1. NbSSe, sheet, +1.5% uniaxial strain in its plane, at right angles to a shortest lattice vector: r2SCAN meta-GGA average DOS within approximately ±0.2 eV of the Fermi level 0.933 states/eV per atom, elastic strain energy 2.118 meV/atom, uniaxial stress as force per unit width (positive for tension) 1.311 N/m
2. MnCo (P-6m2): DFT (PBEsol) average DOS within approximately ±0.2 eV of the Fermi level 1.280 states/eV per atom, avg. Fermi velocity vF 3.181 10⁵ m/s
3. trigonal TaMoS2Te2 (No. 156), +2.4% biaxial strain in the (0001) plane: optB86b-vdW average DOS within approximately ±0.2 eV of the Fermi level 0.551 states/eV per atom
4. tetragonal Pd5TlAs (No. 123): SCAN average DOS within approximately ±0.2 eV of the Fermi level 0.153 states/eV per atom
5. In2AsSb (P-4m2): DFT (PBE) average DOS within approximately ±0.2 eV of the Fermi level 0.429 states/eV per atom
6. hcp thulium (No. 194), -3% uniaxial strain along [11-20]: DFT (PBEsol) (remark: doubtful) average DOS within approximately ±0.2 eV of the Fermi level 8.644 states/eV per atom, elastic strain energy 3.101 meV/atom
7. Zr3NbC4 (R-3m): revTPSS average DOS within approximately ±0.2 eV of the Fermi level 0.268 states/eV per atom
8. Mg2AgCd (Fm-3m): WC average DOS within approximately ±0.2 eV of the Fermi level 0.266 states/eV per atom, avg. Fermi velocity vF 13.11 10⁵ m/s
9. hexagonal TiCrN2 (No. 187), at 4 GPa: r2SCAN meta-GGA (remark: doubtful) average DOS within approximately ±0.2 eV of the Fermi level 0.289 states/eV per atom
10. tetragonal CuIn (No. 123), started as Cmmm: PBE+D3(BJ) average DOS within approximately ±0.2 eV of the Fermi level 0.366 states/eV per atom
11. HfZrNbN3 (I4mm), +2% biaxial strain in the (110) plane: DFT-LDA (remark: doubtful: the average over energy may be far from the value at the Fermi level itself, and can even change the other way) average DOS within approximately ±0.2 eV of the Fermi level 0.330 states/eV per atom
12. tetragonal cobalt disilicide (No. 139): DFT (PBE) average DOS within approximately ±0.2 eV of the Fermi level 0.359 states/eV per atom, avg. Fermi velocity vF 5.795 10⁵ m/s, Voigt–Reuss–Hill shear modulus 74.11 GPa, Young's modulus (Voigt–Reuss–Hill average) 194.3 GPa, relative energy (fluorite-type polymorph taken as zero) 357.4 meV/atom; vs measured: CoSi2 (Fm-3m): Young's modulus 160 GPa
13. L12 ZrRh3: DFT-LDA average DOS within approximately ±0.2 eV of the Fermi level 0.870 states/eV per atom, avg. Fermi velocity vF 4.447 10⁵ m/s
14. trigonal TaRu3N4 (No. 164), on the lattice of TaMo3N4: RPBE average DOS within approximately ±0.2 eV of the Fermi level 0.863 states/eV per atom
15. monoclinic AlW3 (No. 10): DFT (PBEsol) average DOS within approximately ±0.2 eV of the Fermi level 0.649 states/eV per atom, avg. Fermi velocity vF 3.940 10⁵ m/s
16. hexagonal diplatinum silicide, +2.4% biaxial strain in the (0001) plane: DFT (PBE) average DOS within approximately ±0.2 eV of the Fermi level 0.200 states/eV per atom, elastic strain energy 8.031 meV/atom, avg. in-plane stress (+ = tension) 3.756 GPa
17. Fe2Co3Cu3 (P4mm): PBE+D2 average DOS within approximately ±0.2 eV of the Fermi level 0.835 states/eV per atom, spin polarization near the Fermi level -61.18 %, maximum local spin moment 2.739 μB
18. tetragonal ZrMoC2 (No. 123), +2.25% uniaxial strain along [001], other dimensions held: DFT (PBEsol) average DOS within approximately ±0.2 eV of the Fermi level 0.433 states/eV per atom, avg. Fermi velocity vF 6.151 10⁵ m/s, elastic strain energy 10.46 meV/atom, uniaxial tensile stress (negative in compression) 12.57 GPa
19. rhombohedral Pt3CuAl4 (No. 146): DFT-LDA average DOS within approximately ±0.2 eV of the Fermi level 0.237 states/eV per atom
20. tetragonal CaZn2Ga2 (No. 129): DFT (PBEsol) average DOS within approximately ±0.2 eV of the Fermi level 0.325 states/eV per atom
21. tetragonal CaMgSn2 (No. 123), on the lattice of CaZnSn2: optB88-vdW average DOS within approximately ±0.2 eV of the Fermi level 0.399 states/eV per atom
22. rock-salt zirconium carbide, +1.5% uniaxial strain along [001]: DFT-LDA average DOS within approximately ±0.2 eV of the Fermi level 0.150 states/eV per atom, avg. Fermi velocity vF 5.512 10⁵ m/s, elastic strain energy 4.035 meV/atom, uniaxial tensile stress (negative in compression) 6.822 GPa
23. Y2FeAlO6 (Fm-3m), at 20 GPa: DFT-LDA average DOS within approximately ±0.2 eV of the Fermi level 0.333 states/eV per atom, spin polarization near the Fermi level -99.83 %, maximum local spin moment 0.837 μB
24. hexagonal Li6CS (No. 187): DFT (PBEsol) average DOS within approximately ±0.2 eV of the Fermi level 0.108 states/eV per atom